DFT results

LaP₅ (P2₁/m, No. 11), neutral phosphorus vacancy defect (v_P) (5-fold site), La-rich limit, 36-atom supercell; PET-OMat-S (machine-learned potential); energy of formation: 0.38 eV
TiPBr, neutral phosphorus antisite on the titanium site (P_Ti) in a sheet, vs. pure elements, 36 atoms/cell; PET-OMat-S (machine-learned potential); energy of formation: 1.95 eV
MnS (R3̄m, No. 166), neutral sulfur self-interstitial (Sᵢ), Mn-rich limit, 28-atom supercell; r²SCAN (remark: doubtful: it includes the strain energy of another functional's geometry); energy of formation: 5.66 eV
SrPd₂Ge₂ (I4/mmm, No. 139), neutral strontium self-interstitial (Srᵢ), vs. pure elements, 25 atoms/cell; PET-OMAD-S (machine-learned potential); energy of formation: 3.31 eV
W3MoTe8 (P-6m2), neutral W vacancy (site 2 of 2), 36-atom cell, from the pure elements; rev-vdW-DF2; energy of formation: 2.82 eV
As₂Sb₂Se₃Te₃, neutral antimony vacancy defect (v_Sb) (next to 3 Se and 2 Te) in a sheet, vs. pure elements, 30 atoms/cell; PET-OMat-S (machine-learned potential); energy of formation: 1.15 eV
Ti₃S₅Se, neutral titanium vacancy defect (v_Ti) (next to 6 S) in a sheet, vs. pure elements, 27 atoms/cell; r²SCAN; energy of formation: 6.25 eV
Al₂InGa₃N₃P₃ (P31m, No. 157), neutral gallium antisite on the aluminum site (Ga_Al), vs. pure elements, 36 atoms/cell; r²SCAN; energy of formation: 1.45 eV
Ta₃Al₅ (P4/mmm, No. 123), neutral tantalum vacancy defect (v_Ta) (site 3 of 3), Al-rich limit, 32-atom supercell; MACE-MPA-0 (machine-learned potential); energy of formation: 0.40 eV
Al8P7As (R3m), neutral Al vacancy (site 2 of 8), 48-atom cell, from the pure elements; MACE-MPA-0 (machine-learned potential); energy of formation: 4.05 eV
ZrTi3Si8 (C222), neutral Si vacancy (site 1 of 3), 24-atom cell, from the pure elements; SevenNet-l3i5 (machine-learned potential); energy of formation: 1.62 eV
GaAlPAs (R3m, No. 160), neutral arsenic vacancy defect (v_As), vs. pure elements, 28 atoms/cell; SevenNet-0+D3(BJ) (machine-learned potential); energy of formation: 3.03 eV
HfZr2SiO8 (I-4), neutral O vacancy (4-fold site), 24-atom cell, from the pure elements; rSCAN (remark: doubtful: it includes the strain energy of another functional's geometry); energy of formation: 6.38 eV
SnSi3 (P3m1), neutral Sn interstitial, 36-atom cell, Sn-rich; PBE (remark: doubtful); energy of formation: 2.26 eV
HfGe2SiO8 (P2), neutral Ge vacancy (site 1 of 2), 24-atom cell, from the pure elements; MACE-MPA-0 (machine-learned potential); energy of formation: 9.77 eV
Pb3S2Se (Immm), neutral Se vacancy, 30-atom cell, from the pure elements; PET-MAD-S 1.6 (machine-learned potential); energy of formation: 2.78 eV
ZnSnAs₂ (P3m1, No. 156), neutral tin vacancy defect (v_Sn), vs. pure elements, 36 atoms/cell; PBE; energy of formation: 2.62 eV
CdSnF6 (R-3), neutral Sn-on-Cd antisite, 32-atom cell, from the pure elements; vdW-DF-C09 (remark: doubtful: it includes the strain energy of another functional's geometry); energy of formation: -0.44 eV
C11b Hf₂Cu, neutral copper vacancy defect (v_Cu), Cu-rich limit, 27-atom supercell; SevenNet-0 (machine-learned potential); energy of formation: 1.19 eV
moissanite-6H (SiC), neutral oxygen interstitial (Oᵢ), Si-rich limit, 48-atom supercell; WC (remark: doubtful: it includes the strain energy of another functional's geometry); energy of formation: 1.01 eV
TaTi₃Si₄ (Pmmm, No. 47), neutral silicon vacancy defect (v_Si) (site 1 of 2), vs. pure elements, 32 atoms/cell; r²SCAN (remark: doubtful: it includes the strain energy of another functional's geometry); energy of formation: 1.92 eV
GeSi₂N₄ (Pm, No. 6), neutral nitrogen vacancy defect (v_N) (site 2 of 8), vs. pure elements, 28 atoms/cell; PBEsol; energy of formation: 3.70 eV
ordered InSb₀.₇₅As₀.₂₅ (P4̄3m, No. 215), neutral oxygen interstitial (Oᵢ), vs. pure elements, 32 atoms/cell; PBE; energy of formation: -1.13 eV
ordered In₀.₂Al₀.₈P (Cm, No. 8), neutral aluminum vacancy defect (v_Al) (site 2 of 4), vs. pure elements, 30 atoms/cell; PBE (remark: doubtful); energy of formation: 5.03 eV
TiTaAlC (P-3m1), neutral C vacancy (next to 6 Ti), 32-atom cell, from the pure elements; MACE-MPA-0 (machine-learned potential); energy of formation: 3.01 eV
MoGeSi (I4mm, No. 107), neutral molybdenum vacancy defect (v_Mo), vs. pure elements, 27 atoms/cell; LDA (remark: doubtful: it includes the strain energy of another functional's geometry); energy of formation: 3.21 eV
TaSiC₂ (P3m1, No. 156), neutral silicon antisite on the tantalum site (Si_Ta) (site 1 of 3), vs. pure elements, 36 atoms/cell; MACE-MPA-0 (machine-learned potential); energy of formation: 0.33 eV
InGaSSe (P6̄m2, No. 187), neutral sulfur vacancy defect (v_S), vs. pure elements, 32 atoms/cell; PET-OMat-S+D3(BJ) (machine-learned potential); energy of formation: 2.38 eV
Ge15Si (P3m1), neutral Ge vacancy (site 10 of 15), 48-atom cell, Si-rich; PET-OMat-S (machine-learned potential); energy of formation: 2.37 eV
ordered MoSe₁.₇₅Te₀.₂₅ (P3m1, No. 156), neutral selenium vacancy defect (v_Se) (site 3 of 7), vs. pure elements, 48 atoms/cell; PBE+D3(BJ); energy of formation: 3.28 eV
Cu₂SnMoS₆ (R3, No. 146), neutral copper vacancy defect (v_Cu) (3-fold site), vs. pure elements, 30 atoms/cell; MACE-MPA-0 (machine-learned potential); energy of formation: 0.99 eV
AuGaO₂ (P6₃/mmc, No. 194), neutral gold vacancy defect (v_Au), vs. pure elements, 32 atoms/cell; PW91 (remark: doubtful: it includes the strain energy of another functional's geometry); energy of formation: 0.33 eV